Calculated properties

| Compound | System | Theory | Remark | Result |
|---|---|---|---|---|
| bare Si(001)-2×1 surface | reaction AsH3(g) → AsH2* + H* (dissociative adsorption) at the two atoms of one dimer (bare Si and bare Si), in-plane supercell area 2.36 nm² | transition-state theory on rev-vdW-DF2//r²SCAN+rVV10 | r2SCAN+rVV10 missed its lab check on barriers | log₁₀ of the first-order rate constant for reaction from the adsorbed state, in s⁻¹, at 800 °C 10.4; log₁₀ of the first-order rate constant for reaction from the adsorbed state, in s⁻¹, at 1000 °C 10.8 |
| Si(001) 2×1 surface with the first layer replaced by Ge, without co-adsorbates | reaction BH2* → BH* + H* (decomposition of an adsorbed fragment; the group's H moves to a surface Ge atom that is three or more bonds from its site, and its B atom bonds to a surface Ge atom that is bonded to its site) at the two atoms of one dimer (Ge-BH2 and Ge-H), in-plane supercell area 2.36 nm² | transition-state theory on RPBE//r²SCAN+rVV10 | r2SCAN+rVV10 missed its lab check on barriers; the surface rearranged as it relaxed | log10 of the rate constant in s⁻¹ at 400 °C 0.7; log10 of the rate constant in s⁻¹ at 600 °C 3.6; log10 of the rate constant in s⁻¹ at 800 °C 5.3; log10 of the rate constant in s⁻¹ at 1000 °C 6.6 |
| α-cristobalite SiO2(101) with 4.9 single silanols per nm² | reaction O-InMe2* + NH2 → O-InMe(CH2)* + NH3 (hydrogen abstraction by a radical; following O-H* + InMe3 → O-InMe2* + CH4; the grafted In is bonded to one O and one OH of the surface), 1.63 nm² cell | transition-state theory on r²SCAN+rVV10 | not checked against measurements; depends by tenths of an eV on whether the radical is hydrogen-bonded; depends on whether the radical takes a hydrogen bond | log10 of the first-order rate constant in s⁻¹ for barrier crossing from the adsorbed state at 300 °C 9.2; log10 of the first-order rate constant in s⁻¹ for barrier crossing from the adsorbed state at 400 °C 9.6 |